DFT results

- Nb6Pd5Au [Immm]: DFT-r2SCAN niobium 4d density of states at the Fermi energy per eV per niobium atom 0.88, palladium 4d density of states at the Fermi energy per eV per palladium atom 0.28, gold 5d density of states at the Fermi energy per eV per gold atom 0.14
- Ba2Au2Zn15 [R-3m]: DFT-r2SCAN average volume per atom 17.8 A^3/atom
- AcRhTeO6 [P312]: DFT-r2SCAN per-atom electron population of the occupied Te(5s) states 0.8, occupied Te 5s band center relative to the valence band maximum -10.23 eV, per-atom electron population of the occupied Te(5p) states 1.3, occupied Te 5p band center relative to the valence band maximum -6.55 eV, per-atom electron population of the occupied O(2p) states 4.8, occupied O 2p band center relative to the valence band maximum -3.76 eV
- Ra2CuScO4 [P4/mmm]: DFT-r2SCAN avg. Bader vol. (Ra) 27.6 Å³, avg. Bader vol. (Cu) 21.4 Å³, avg. Bader vol. (Sc) 8.3 Å³, avg. Bader vol. (O) 14.0 Å³
- HfTiC [Pmmn]: DFT-r2SCAN elastic stiffness constant C11 340 GPa, elastic stiffness constant C12 102 GPa, elastic stiffness constant C13 64.4 GPa, elastic stiffness constant C22 343 GPa, elastic stiffness constant C23 102 GPa, elastic stiffness constant C33 190 GPa
- Cu6VWSe8 [F-43m]: r²SCAN + spin-orbit coupling V orbital magnetic moment (spin quantization axis along c) -0.010 Bohr magnetons, W orbital magnetic moment (spin quantization axis along c) -0.002 Bohr magnetons, local orbital moment on V for spin quantisation along the a axis -0.014 Bohr magnetons, local orbital moment on W for spin quantisation along the a axis -0.015 Bohr magnetons
- TaAgAu2 [R3m]: DFT-r2SCAN density of states at the Fermi level 0.42 per eV per atom
- ZrPd4Zn2Ga [P4/mmm]: DFT-r2SCAN interband imaginary permittivity ε″ at 3 eV 15, interband imaginary permittivity ε″ at 5 eV 8.1
- MnSb3 [Im-3]: r²SCAN+rVV10 Fermi-level density of states g(EF) in the presence of SOC 0.43 per eV per atom
- La2TiRh4Ge3 [P-4m2]: DFT-r2SCAN lanthanum 5d density of states at the Fermi energy per eV per lanthanum atom 0.60, lanthanum 4f density of states at the Fermi energy per eV per lanthanum atom 0.082, titanium 3d density of states at the Fermi energy per eV per titanium atom 1.16, rhodium 4d density of states at the Fermi energy per eV per rhodium atom 0.31, germanium 4s density of states at the Fermi energy per eV per germanium atom 0.029, germanium 4p density of states at the Fermi energy per eV per germanium atom 0.33
- Ba2Mg4InSi3 [P-4m2]: DFT-r2SCAN electric field gradient Vzz at Ba 4.97 ×10²¹ V/m², Ba quadrupolar asymmetry parameter ηQ 0.55, absolute value of the nuclear quadrupole coupling constant of barium 28.4 MHz, position of the highest-frequency peak in the barium NQR spectrum 14.9 MHz, electric field gradient Vzz at In -23.3 ×10²¹ V/m², In quadrupolar asymmetry parameter ηQ 0.00
- TiNb2Au [P4mm]: DFT-r2SCAN avg. Bader vol. (Ti) 11.4 Å³, avg. Bader vol. (Nb) 17.5 Å³, avg. Bader vol. (Au) 23.4 Å³
- Cu5Si2 [Cmcm]: DFT-r2SCAN lightness (L*) 86, CIELAB a* 9, b* 19, CIELAB chroma C* 21
- Ba2Ni3O8 [C2/m]: r²SCAN+U electron mass parallel to the b-axis 1.6 m_e, effective electron mass at 6° to the c direction 8.6 m_e, effective mass of electrons at an angle of 6° to the normal of the (100) plane 12 m_e
- VWMo [Amm2]: DFT-r2SCAN Re(ε) at 633 nm -1.3, imaginary part of the relative permittivity at 633 nm 26
- MnGe [P6/mmm]: DFT-r2SCAN interband imaginary permittivity ε″ at 3 eV 11, interband imaginary permittivity ε″ at 5 eV 11